At the GGA-PBEsol level, a sheet of Bi3Sb3Se3Te2S4 (remark: doubtful: the cell and its end members may not have kept one structure) shows a ΔE_mix vs. isostructural 2D BiSbSeTe₂ and 2D BiSbSeS₂ of 2.912 meV per atom.